clean rutile TiO2(110) surface, Si atom (in C3H9Si; bonded to 3 C, and to O of the surface) of the adsorbed product of the step SiMe3(NMe2) → SiMe3* + NMe2*, coverage 0.87 per nm² by PBEsol ΔSCF on r2SCAN+rVV10 geometries (remark: not checked against measurements; the product may have lower forms) => Si 2p3/2 core-level shift (CLS) referenced to Si with one N and 3 C neighbors in the free SiMe3(NMe2) molecule 0.42 eV
bare NiSi(010), in the setting Pnma, whose b is the shortest axis, Si atom (in C3H9Si; bonded to 3 C, and to Si of the surface) of reacted SiMe3F (split into C3H9Si (on Si) and F (on Si)), coverage 0.89 per nm² by PBEsol ΔSCF on r2SCAN+rVV10 geometries (remark: not checked against measurements; the thin slab distorts; the surface is metastable, as it has a lower form; other products may be lower) => core-level Si 2p3/2 binding-energy shift (relative to Si bonded to F and 3 C in gaseous SiMe3F, after adding the adsorbate-free surface's work function) -2.77 eV